DFT results

* ScZnSn (P6_3/mmc, hexagonal): r2SCAN Sc 3d PDOS per atom integrated over occupied states 2.0, centroid of the occupied Sc 3d PDOS (EF = 0) -2.08 eV, Zn 3d PDOS per atom integrated over occupied states 9.9, centroid of the occupied Zn 3d PDOS (EF = 0) -8.09 eV, Sn 5s PDOS per atom integrated over occupied states 1.5, centroid of the occupied Sn 5s PDOS (EF = 0) -8.14 eV
* Sc2AgGa9 (P4/mmm, tetragonal): r2SCAN Sc 3d PDOS per atom integrated over occupied states 2.1, centroid of the occupied Sc 3d PDOS (EF = 0) -2.36 eV, Ag 4d PDOS per atom integrated over occupied states 9.7, centroid of the occupied Ag 4d PDOS (EF = 0) -5.74 eV, Ga 4s PDOS per atom integrated over occupied states 1.1, centroid of the occupied Ga 4s PDOS (EF = 0) -6.30 eV
* Sr2BiPtO6 (C2/m, monoclinic): r2SCAN Bi 6s PDOS per atom integrated over occupied states 1.1, bismuth 6s band centre (filled states only, valence band top at zero) -9.22 eV, Bi 6p PDOS per atom integrated over occupied states 1.1, bismuth 6p band centre (filled states only, valence band top at zero) -4.43 eV, Pt 5d PDOS per atom integrated over occupied states 7.9, platinum 5d band centre (filled states only, valence band top at zero) -2.97 eV
* Mg8In3Sn2 (Cmmm, orthorhombic): r2SCAN In 5s PDOS per atom integrated over occupied states 1.6, centroid of the occupied In 5s PDOS (EF = 0) -5.48 eV, In 5p PDOS per atom integrated over occupied states 3.2, centroid of the occupied In 5p PDOS (EF = 0) -2.48 eV, Sn 5s PDOS per atom integrated over occupied states 1.7, centroid of the occupied Sn 5s PDOS (EF = 0) -7.74 eV